Simulation summary

| compound | functional | remark | transition-state energy for penetration relative to the free atom [eV] | transition-state energy of through-layer migration, bulk vanadium as reference [eV] | energy of the penetration transition state referenced to the adatom on the pristine sheet [eV] |
|---|---|---|---|---|---|
| lone vanadium atom on a free-standing one-layer 1H-MoTe<sub>2</sub> membrane with one missing Te atom in the top face | r2SCAN+rVV10 | this method missed its lab check; the top is a crossing of two electronic states | -1.94 | 2.97 | -0.09 |